DFT results

## ScCoTeSe in P3m1, (11-20) surface, 5.5 Å film
LDA results
E_surf: 1.06 J/m2

## Bi₂In₂Ni₃ in C2/m, (001) surface plane, 10.2 Å thick
r2SCAN results
E_surf: 0.77 J/m2

## Al₃As₂Sb in P3m1, (112̄0) surface plane, 6.2 Å thick
PBE results
remark: doubtful: it includes the strain energy of another functional's geometry
E_surf: 0.63 J/m2

## CoCu in P-6m2, (11-20) surface, 3.7 Å film
MEAM (force field) results
E_surf: 1.71 J/m2